Computed values

[r2SCAN+rVV10 shifted to the HSE06 gap] FrAs4O6At (space group P6/mmm, no. 191): direct optical absorption onset E_onset at 1 μm⁻¹ = 3.74 eV, theoretical E_onset − Eg = 0.54 eV, direct optical absorption onset E_onset at 10 μm⁻¹ = 3.82 eV, absorption coefficient at 589 nm from direct transitions = 0.00 per μm, ideal PCE at 0.5 μm absorber thickness (direct transitions only) = 0.3 %
[r2SCAN shifted to the HSE06 gap] lithium orthotantalate (space group P2/c, no. 13): direct optical absorption onset E_onset at 1 μm⁻¹ = 6.35 eV, theoretical E_onset − Eg = 0.12 eV, direct optical absorption onset E_onset at 10 μm⁻¹ = 6.60 eV, absorption coefficient at 589 nm from direct transitions = 0.00 per μm, ideal PCE at 0.5 μm absorber thickness (direct transitions only) = 0.0 %
[r2SCAN shifted to the HSE06 gap] LiTlSiF6 (space group P312, no. 149): direct optical absorption onset E_onset at 1 μm⁻¹ = 6.53 eV, theoretical E_onset − Eg = 0.21 eV, direct optical absorption onset E_onset at 10 μm⁻¹ = 6.56 eV, absorption coefficient at 589 nm from direct transitions = 0.00 per μm, ideal PCE at 0.5 μm absorber thickness (direct transitions only) = 0.0 %
[r2SCAN+rVV10 shifted to the HSE06 gap] C11H7N (space group P21): direct optical absorption onset E_onset at 1 μm⁻¹ = 3.43 eV, theoretical E_onset − Eg = 0.09 eV, direct optical absorption onset E_onset at 10 μm⁻¹ = 3.44 eV, absorption coefficient at 589 nm from direct transitions = 0.00 per μm, ideal PCE at 0.5 μm absorber thickness (direct transitions only) = 1.5 %